First-principles data

Q: What does r²SCAN with HSE06's shift give for amorphous 71.8ZnO·28.2Ga2O3 (remark: a learned potential made the glass)?
A: The n (λ = 633 nm) is 1.958.

Q: What does r²SCAN with HSE06's shift give for amorphous Si65Al19B16 oxynitride with 65% N (remark: a learned potential made the glass)?
A: The theoretical Tauc optical gap is 4.74 eV and the n (λ = 633 nm) is 1.873.

Task: estimate the r²SCAN with HSE06's shift result for amorphous 65ZrO2·27HfO2·8GeO2 (remark: a learned potential made the glass).
Answer: theoretical Tauc optical gap 5.09 eV and n (λ = 633 nm) 2.141

Task: estimate the r²SCAN+rVV10 result for amorphous Ti68Zr32 oxide (remark: a learned potential made the glass).
Answer: mass density 4.422 g/cm3, E 122 GPa, mean cation coordination number 5.97, mean bond length ⟨d⟩ 2.013 Å and ΔEf -3.41 eV atom⁻¹